Simulation summary

| Formula | Symmetry | Method | Remark | Speed of sound for longitudinal waves [km s⁻¹] | Shear wave velocity [km s⁻¹] | Debye temperature (ΘD) [K] | observed |
|---|---|---|---|---|---|---|---|
| tetragonal BFe14Y2 | P42/mnm | revPBE | - | 5.73 | 3.18 | 441 | Debye temperature 429 K (298 K) |
| A15 IrNb3 | - | rev-vdW-DF2 | - | 5.66 | 3.00 | 384 | Debye temperature 409 K (A15) |
| CsCl-type caesium iodide | - | revTPSS | - | 2.10 | 1.25 | 112 | longitudinal speed of sound 2.225 km/s (CsCl type, 286 K, Hill average of single-crystal elastic constants, ultrasonic pulse), transverse speed of sound 1.267 km/s (CsCl structure, polycrystal, derived from elastic constants and density, VRH average), Debye temperature 102 K (from measurements near half the Debye temperature) |
| cubic triiron tetraoxide | - | revPBE+D3 | D3 may have made this false | 6.77 | 3.16 | 485 | longitudinal speed of sound 7400 m/s (magnetite, average over directions), transverse speed of sound 3407 m/s (magnetite, inverse spinel, single crystal, isotropic aggregate average from single-crystal constants, GHz ultrasonic interferometry), Debye temperature 314 K (300 to 800 K, effective value for Fe on octahedral B site only, from recoil-free fraction, Mössbauer line areas) |